With r2SCAN+rVV10, we obtain for carbon(0001) [P63/mmc] on zirconium digermanide (021) [Cmcm] a work of separation W_sep of 0.33 J m-2, a shortest film–substrate distance of 3.30 angstrom and a contact potential of -0.34 eV.
With r2SCAN+rVV10, we obtain for NbPd3(112) [I4/mmm] on tungsten disulfide (0001) [P63/mmc] (remark: this method failed a lab check: work of separation) a work of separation W_sep of 1.02 J m-2.
With r2SCAN+rVV10, we obtain for lanthanum antimonide (100) [Fm-3m] on zinc oxide (10-10) [P63mc] (remark: this method failed a lab check: work of separation) a work of separation W_sep of 1.13 J m-2.
With r2SCAN+rVV10, we obtain for I-42m Cu2HgGeS4(110) on Fm-3m MgO(100) a work of separation W_sep of 0.36 J m-2, a shortest film–substrate distance of 1.96 angstrom and an interface dipole barrier of 0.96 eV.
With r2SCAN+rVV10, we obtain for Pnma LaInO3(100) on P42/mnm SnO2(100) a work of separation W_sep of 2.13 J m-2, a shortest film–substrate distance of 2.03 angstrom and an interface dipole barrier of -2.23 eV.
With r2SCAN+rVV10, we obtain for chromium tetraboride (100) [Pnnm] on neodymium oxyselenide (01-11) [P-3m1] (remark: this method failed a lab check: work of separation) a work of separation W_sep of 1.83 J m-2.
Calculations on aluminum(100) [Fm-3m] on cobalt(II) oxide (100) [Fm-3m] with r2SCAN+rVV10 (remark: this method failed a lab check: work of separation) yield a work of separation W_sep of 1.40 J m-2.
With r2SCAN+rVV10, we obtain for nickel monosilicide (111) [Pnma] on tantalum diboride (10-12) [P6/mmm] a work of separation W_sep of 4.11 J m-2, a shortest film–substrate distance of 1.97 angstrom and a contact potential of 0.38 eV.
With r2SCAN+rVV10, we obtain for cobalt monogermanide (110) [C2/m] on InSiTe3(0001) [P-31m] (remark: this method failed a lab check: work of separation) a work of separation W_sep of 1.06 J m-2.
Calculations on ScAl3N4(010) [Cm] [wurtzite (11-20)] on CuBSe2(101) [I-42d] with r2SCAN+rVV10 yield a work of separation W_sep of 1.30 J m-2, a shortest film–substrate distance of 1.89 angstrom and an interface dipole barrier of -1.06 eV.
With r2SCAN+rVV10, we obtain for molybdenum monocarbide (11-20) [P-6m2] on cobalt(111) [Fm-3m] a work of separation W_sep of 4.22 J m-2, a shortest film–substrate distance of 1.97 angstrom and a contact potential of -0.90 eV.
Calculations on nickel(111) on calcium fluoride (110) with r2SCAN+rVV10 (remark: this method failed a lab check: a work of adhesion's change between two substrates) yield a work of separation W_sep of 0.57 J m-2, an interfacial work of adhesion (bounded above by 2γ of the metal) of 0.57 J m-2 and a wetting angle θ of 140 deg.
Calculations on I-42m Zr3GeO8(001) on I4/mmm CsAuCl3(001) with r2SCAN+rVV10 yield a work of separation W_sep of 0.29 J m-2, a shortest film–substrate distance of 2.94 angstrom and an interface dipole barrier of 1.42 eV.
With r2SCAN+rVV10, we obtain for Fm-3m Pt(111) on Fm-3m GeTe(111) (remark: this method failed a lab check: work of separation) a work of separation W_sep of 1.96 J m-2.
With r2SCAN+rVV10, we obtain for bismuth(0001) [R-3m] on titanium diboride (0001) [P6/mmm] a work of separation W_sep of 2.19 J m-2, a shortest film–substrate distance of 2.77 angstrom and a contact potential of -0.74 eV.
Calculations on Fm-3m Co2FeAl(110) on Pm-3m SrTiO3(110) with r2SCAN+rVV10 (remark: this method failed a lab check: work of separation) yield a work of separation W_sep of 1.17 J m-2.